{"compound": "nitrogen dangling bond backed by two silicon atoms in the vicinity of the interface between a nitrided SiO2 film and (110)-oriented silicon", "system": "0.3 Å into the amorphous SiO2 from interface 2, total charge 0, reaction: N-H + H′2 → N-H′ + HH′", "method": "RPBE", "remark": "one path at one site in one model; the same calculation in HSE06 missed its lab check", "IS energy vs. isolated neutral passivated site + H2(g) [eV]": 0.63, "ETS − [E(neutral passivated site) + E(H2, gas)] [eV]": 3.84, "FS energy vs. lone neutral passivated center and H2(g) [eV]": 0.63}
{"compound": "N dangling bond (backed by two Ga and one Al) near the interface of Si3N4 on the polar faces of Al0.25Ga0.75N", "system": "0.9 Å into the Al0.25Ga0.75N from interface 2, the N face, (000-1), of Al0.25Ga0.75N against Si3N4, total charge 0, reaction: N-H + H′2 → N-H′ + HH′", "method": "r2SCAN", "remark": "one path at one site in one model; not checked against measurements", "IS energy vs. isolated neutral passivated site + H2(g) [eV]": 0.14, "ETS − [E(neutral passivated site) + E(H2, gas)] [eV]": 2.22, "FS energy vs. lone neutral passivated center and H2(g) [eV]": 0.14}